r2SCAN run on Ni2FeMn3 (space group P4/mmm) (remark: doubtful: it relaxed to a cell whose proportions differ from the given one's by over 8%) finished: electronic density of states near the Fermi level (within about 0.2 eV) = 0.431 states/eV per atom, DOS spin polarization near E_F = -34.07 %, G_H = 81.92 GPa, Hill Young's modulus E_H = 204.0 GPa, elastic constant C11 = 231.3 GPa, elastic constant C12 = 88.94 GPa
WC run on SrCd2 (space group Imma), (110) surface, 6.4 Å film finished: electronic density of states near the Fermi level (within about 0.2 eV) = 0.687 states/eV per atom
r²SCAN+D3(BJ) run on VHfS2Se2 (space group Cm), 2D sheet, N = 2 layers finished: electronic density of states near the Fermi level (within about 0.2 eV) = 0.262 states/eV per atom, DOS spin polarization near E_F = 66.30 %, highest spin moment of any atom = 1.350 μ_B
PBEsol run on CoIrSrSi2 (space group I-4m2), (100) surface, 4.0 Å thick finished: electronic density of states near the Fermi level (within about 0.2 eV) = 0.948 states/eV per atom